First-principles data

Mo2GaC MAX phase in P63/mmc
functional: TPSS
cell volume per atom: 13.2 Å3/atom

Cd₃HgTe₄ in R3m
functional: HSE12
cell volume per atom: 35.1 Å3/atom